Simulation summary

NiAgRb2F6(110) (Fm-3m), 8.9 Å film; hybrid DFT (HSE06) (remark: doubtful); calculated energy band gap: 0.61 eV
RuV3Te6 (R-3); AM05 (remark: not the ground state); calculated energy band gap: 0.00 eV